First-principles data

solid Ba(C13H22N)2 (C13H22N has SMILES Cc1c(C)c(CCN(C)C)[c-](C)c1C), crystalline molecular solid, R-3c symmetry, primitive-cell Z = 6 | rev-vdW-DF2 | ⟨Ba–C⟩: 2.982 angstrom | ⟨Ba–N⟩: 2.893 angstrom | shortest C···H contact between neighbouring molecules: 2.71 angstrom | shortest intermolecular hydrogen–hydrogen contact distance: 2.29 angstrom | shortest intermolecular carbon–carbon contact distance: 3.43 angstrom
substitutional Mg on one Si site 1.5 Å below the Si-terminated IrSi(011) surface, lattice constants ordered b < a < c | rev-vdW-DF2 (remark: this method missed its lab check on pure metals) | substitution energy E<sub>sub</sub> (Mg on the Si site, elemental solid reference states): 1.61 eV
CH<sub>3</sub>NC(C)O* dissociation into CH<sub>3</sub>NCO* and C* on Ru(10-11) | rev-vdW-DF2 (remark: not checked against measurements) | surface reaction energy ΔE, each adsorbate in its own cell: -0.66 eV
anatase TiO2, (001) film at -3% biaxial strain, space group I41/amd | DFT (LDA) (remark: not checked against measurements; its symmetry isn't settled) | total-energy difference (strained minus stress-free cell): 53.8 meV per formula unit | average in-plane normal stress (positive in tension): -8.4 GPa
NiAl (nickel monoaluminide) (Pm-3m), free-standing (111) nanofilm (thickness 1.07 nm), 13-atomic-layer slab, Al termination on both surfaces, ordered N overlayer adsorbed on the upper one at a coverage of 7.1 atoms/nm², 300 K, current ∥ [10-1] | DFT-r2SCAN (remark: not checked against measurements) | ballistic conductance per unit width for a Fermi level shift of -0.2 eV: 7.74 G₀/nm | ballistic conductance per unit width for a Fermi level shift of -0.1 eV: 7.49 G₀/nm | ballistic conductance per unit width for a Fermi level shift of +0.1 eV: 7.19 G₀/nm | ballistic conductance per unit width for a Fermi level shift of +0.2 eV: 6.91 G₀/nm
diamond cubic elemental silicon (Fd-3m), O<sub>Si</sub>, charge +1, C2v symmetry, local vibrational mode: the 2nd highest of 2 | DFT-r2SCAN | harmonic wavenumber ν̃: 548 cm^-1 | harmonic wavenumber for a supercell of 64 lattice sites with single-k-point sampling: 549 cm^-1 | ¹⁸O-labelled mode wavenumber in the harmonic approximation (label replacing the ¹⁶O of the defect): 544 cm^-1
In-Ga-Zn oxide (amorphous, 1:1:2 metal atomic ratio), O atom (bonded to 2 Ga and 1 Zn; 3.90 Å from the defect) at interstitial H (charge +1; as a hydroxyl; nearest metals Ga at 2.3 Å, Zn at 2.4 Å, Zn at 2.5 Å, Zn at 2.6 Å and In at 3.1 Å) | HSE06 on r2SCAN geometries (remark: such values missed their lab check; a learned potential made the glass; the sign means little, as η is near 1) | C_Q (e²qQ/h) of ¹⁷O: 3.82 MHz
hydrogen interstitial (H_i) in a-In-Ga-Zn-O with In:Ga:Zn = 2:3:1, independent structural model 4 with 174 atoms | DFT-HSE06 (remark: a learned potential made the glass; the activation energy is too high, to judge by measurements) | macroscopic migration barrier, highest saddle on the easiest long-range path minus deepest-site energy, q = +1: 1.35 eV
dissociation of adsorbed SiCl<sub>3</sub> into adsorbed SiCl<sub>2</sub> and Cl on the Co/Si-terminated CoSi(100) surface | rev-vdW-DF2 (remark: this method missed its lab check) | forward barrier E<sub>a</sub>,fwd, referenced to the adsorbed reactant: 0.12 eV
reaction TiCl4(g) + Si2Cl6(g) + 5 H2(g) → TiSi2(s) + 10 HCl(g) | r2SCAN+rVV10//rev-vdW-DF2 (remark: this method missed its lab check, putting depositions too far uphill) | ZPE-uncorrected reaction energy (electronic energies only): 7.93 eV | Gibbs free energy change at 200 °C for gaseous reactants and products each at 1 bar: 5.79 eV | Gibbs free energy change at 300 °C for gaseous reactants and products each at 1 bar: 5.35 eV | Gibbs free energy change at 400 °C for gaseous reactants and products each at 1 bar: 4.91 eV
interstitial H near the interface of nitrided SiO2 on the polar faces of 4H-SiC, 1.0 Å into the amorphous SiO2 from interface 2, the C face, (000-1), of 4H-SiC against nitrided SiO2, bonded to 1 O at charge +1, bonded to 1 O at charge -1 | TASK (remark: one site in one model; the H stays a proton, with its electrons on the stack's own atoms; the same calculation in HSE06 missed its lab check) | disproportionation energy U_eff for 2 D^q → D^(q+1) + D^(q−1), q = 0: 0.70 eV
gaseous RuFCl⁺, quartet, cation of: chlorofluororuthenium | ωB97M-V//ωB97X-D3(BJ) (remark: the doublet is spin-contaminated, so the true gap may differ much) | electronic energy of the doublet relative to the quartet: 0.47 eV
α-cristobalite SiO<sub>2</sub>(101) surface with 4.9 OCH<sub>3</sub>/nm², band of the symmetric C-H stretch of CH3 bonded to O (8 modes per cell), cell area 1.6 nm² | rev-vdW-DF2 (remark: not checked against measurements) | IR intensity per cell from the dynamic dipole normal to the surface: 120 km/mol
hydroxyl-terminated α-Al<sub>2</sub>O<sub>3</sub>(0001) at a bridging OH coverage of 15.3 nm⁻², C atom (in CH4AlO; bonded to 3 H and Al) of the adsorbed product of the step O-AlMe2* + H2O → O-AlMe(OH)* + CH4 (earlier: AlMe3 monomer binds at O-H and loses Me as CH4), adsorption density 0.73 nm⁻² | PBEsol ΔSCF on r2SCAN+rVV10 geometries (remark: its lab check passed, but had no case like this; the product may have lower forms) | C 1s binding energy (referenced to the vacuum level of the adsorbate-free surface, calibrated to one measured line): 287.43 eV
SiGe (F-43m) at a substitutional Bi doping level of 3.7×10²⁰ cm⁻³ (Si-site dopant fraction x = 1.56%), ordered-alloy model without spin-orbit coupling, periodic arrangement of neutral dopant atoms, undoped bulk r2SCAN cell dimensions | TASK on r2SCAN geometries (remark: not checked against measurements) | Fermi level position above the CBM (pristine host, same electron density, compensating jellium): 0.148 eV
isolated Sr⁰–Ta⁰ atom pair, unrestricted formalism, lowest electronic state obtained | scalar-relativistic r2SCAN | net number of unpaired spins at a separation of 0.8 Å: 1 | net number of unpaired spins at a separation of 0.9 Å: 3 | net number of unpaired spins at a separation of 1 Å: 3 | net number of unpaired spins at a separation of 1.1 Å: 1 | net number of unpaired spins at a separation of 1.2 Å: 3 | net number of unpaired spins at a separation of 1.3 Å: 3
a free-standing (-111) film of 5 cation layers cut from monoclinic (P21/c) HfO2, with 3 HCl taken up on each face per 44 Å² cell | PBEsol on r2SCAN+rVV10 geometries (remark: not checked against measurements) | specific surface energy (mean of both faces, relative to the crystal and free HCl at 0 K): -0.3 J/m² | relative energy (references: bulk monoclinic P21/c and free HCl, 0 K): -76.5 meV per cation | integral adsorption energy per HCl, starting from the uncovered film (negative for exothermic uptake): -1.323 eV
F on O's site in amorphous Ga-Zn oxide (Ga:Zn = 1:5), at an O site originally bonded to Zn at 1.89 Å, Zn at 1.94 Å, Zn at 1.96 Å, Zn at 2.19 Å, Fermi level at the conduction band minimum, against ½F2 and ½O2 | DD-PBE0 (remark: a learned potential made the glass; not checked against measurements; one site in one model; the ion has left its site, so it's more like an interstitial near a neutral vacancy) | E^f (q = -1): -0.89 eV
conversion of MoO(NH)(OH)* and H* to MoO(NH)* and H<sub>2</sub>O* on the mixed Mo–N termination of β-Mo<sub>2</sub>N(001) | rev-vdW-DF2 (remark: this method missed its lab check) | E<sub>act</sub> vs. separately adsorbed reactants: 1.32 eV
intermediate of the gas-phase reaction Hf(MeCp)2(CH3)2 + HOSiH2OSiH2OH → Hf(OSiH2OSiH2OH)(MeCp)(CH3)2 + MeCpH, singlet, whose only reacting bonds are the old H-O and the new Hf-O and the new H-C; path: direct proton transfer from the second OH; second reactant: a molecular model of a pair of neighbouring silanols; surface modeled: silica; MeCpH: 1-methylcyclopentadiene | ωB97X-D3(BJ) | ΔS(298 K, 1 bar) relative to separated reactants: -190.7 J/(mol K) | length of the additional Hf-O bond between the two reactants: 2.01 angstrom | order of the additional hafnium-oxygen bond between the two reacting species from Mayer analysis: 0.85 | overall charge on the first reactant's atoms by Hirshfeld (stockholder) partitioning: 0.19 e
free-standing fluorite (Fm-3m) CeO<sub>2</sub>(110) slab with 8 cation layers, with 2 NH in place of 2 O per face in a 42 Å² surface unit cell | r2SCAN+rVV10 (remark: not checked against measurements) | bond length averaged over cation layer 1 as counted from each of the two surfaces: 2.303 angstrom | bond length averaged over cation layer 2 as counted from each of the two surfaces: 2.368 angstrom | bond length averaged over cation layer 3 as counted from each of the two surfaces: 2.350 angstrom | bond length averaged over cation layer 4 as counted from each of the two surfaces: 2.350 angstrom
bare TiN(100), ZrCl4 adsorbed on a full inhibitor layer of butanethiol (bound by BuSH → C4H9S* + ½ H2; 5.6 per nm²), less one molecule per cell,, 1.78 nm² cell, gas at 10 Pa | transition-state theory on r2SCAN+rVV10 (remark: not checked against measurements; its electronic state is in doubt; the reference layer relaxed to a lower form; with estimated vibrations) | log10 θ<sub>eq</sub> of the intact molecule at 250 °C, neglecting reactions: -9.7
NO_ads → N_ads + O_ads on O-precovered Mo(110), with 10.7 × 10^14 O atoms/cm² already on the surface, surface cell area 1.12 nm² | optB88-vdW//rev-vdW-DF2 (remark: not checked against measurements; the layer rearranges into a higher form than its reference, and a lower one may exist; the layer has a lower arrangement that the search missed) | surface reaction energy ΔE, each adsorbate in its own cell: -3.14 eV
Si0.5Ge0.5(100)-(2×1), with one H on each dimer atom, O atom (in CO; bonded to C) of reacted CO (inserted into a surface Ge-Si bond), coverage 0.82 per nm² | r2SCAN+rVV10 (remark: one random arrangement of the alloy; other products may be lower) | length of the O–C bond: 1.20 angstrom | height along the surface normal, measured from the adsorbate-free slab's topmost heavy atom: 2.3 angstrom